First-principles data

BLYP predicts that CuPt (P-6m2) has a mean Fermi velocity of 7.036 10⁵ m/s, a Drude plasma energy (mean over directions) of 6.558 eV, a Drude plasma energy (in the basal plane) of 7.320 eV, a Drude plasma energy (along c) of 4.675 eV, a resistivity times mean free path, ρλ (mean over directions) of 8.625 10⁻¹⁶ Ω m² and a resistivity times mean free path, ρλ (in the basal plane) of 7.091 10⁻¹⁶ Ω m². AM05 gives hcp rhenium (P63/mmc) (+2.4% biaxial strain in the (0001) plane, other dimensions held) (remark: doubtful) a mean Fermi velocity of 4.560 10⁵ m/s.